## orthorhombic BiCl2CuS (Cmcm), (100) surface, 8.0 Å thick
r2SCAN+D3(BJ) results
valence band maximum below the vacuum level: 5.4 eV